Q: What does PET-OMat-S (machine-learned potential) give for a 2D sheet of FeBr₂ (in the CuBr₂ lattice)?
A: The lowest Γ-point phonon frequency excluding acoustic modes (imaginary reported as negative) is -57.87 cm⁻¹.

Task: estimate the MACE-MPA-0 (machine-learned potential) result for rhombohedral Sb (R3̄m) (4 GPa).
Answer: lowest Γ-point phonon frequency excluding acoustic modes (imaginary reported as negative) 96.53 cm⁻¹

Q: What does PET-OMAD-S (machine-learned potential) give for TaP (I4₁md) (shear strain of +3.38% between the [100] and [001] directions)?
A: The lowest Γ-point phonon frequency excluding acoustic modes (imaginary reported as negative) is 134.0 cm⁻¹.

Q: What does DFT-LDA give for Sn2SSe (Pmn21)?
A: The lowest Γ-point phonon frequency excluding acoustic modes (imaginary reported as negative) is 38.07 cm⁻¹.

Q: What does EAM (force field) give for Co₂NiCu₂ (Imm2)?
A: The lowest Γ-point phonon frequency excluding acoustic modes (imaginary reported as negative) is 99.75 cm⁻¹.

Task: estimate the SevenNet-l3i5 (machine-learned potential) result for ordered Hf₀.₇₅Ti₀.₂₅S₂ (P4̄m2).
Answer: lowest Γ-point phonon frequency excluding acoustic modes (imaginary reported as negative) -62.08 cm⁻¹

Task: estimate the AM05 result for rutile SnO₂ (P4₂/mnm) (shear strain of +2.4% between the [100] and [001] directions).
Answer: lowest Γ-point phonon frequency excluding acoustic modes (imaginary reported as negative) 50.99 cm⁻¹

Task: estimate the MACE-MPA-0 (machine-learned potential) result for SrCaNb2O6 (Fm-3m).
Answer: lowest Γ-point phonon frequency excluding acoustic modes (imaginary reported as negative) -180.4 cm⁻¹